First-principles data

interstitial O near the interface of amorphous ZrO2 on amorphous Al2O3, 2.7 Å into the amorphous ZrO2 from interface 1, bonded to 1 Al + 1 O at charge +2, bonded to 3 Al at charge -2 by HSE06 (remark: one site in one model; shallow levels aren't counted; includes a wider rearrangement of the stack; the defect moves or rebonds away from this site; its depth differs with its charge) -> most stable defect charge state with the Fermi energy at the amorphous ZrO₂ valence-band edge 2 e, equilibrium defect charge in the n-type limit, E_F = E_C of amorphous ZrO₂ -2 e
V_O near the a-ZrO₂/a-SiO₂ interface, 3.0 Å into the amorphous ZrO2 from interface 2, at a site bonded to 4 Zr by HISS (remark: one site in one model; shallow levels aren't counted; a lower structure may be missing) -> most stable defect charge state with the Fermi energy at the amorphous ZrO₂ valence-band edge 2 e, equilibrium defect charge in the n-type limit, E_F = E_C of amorphous ZrO₂ 0.00 e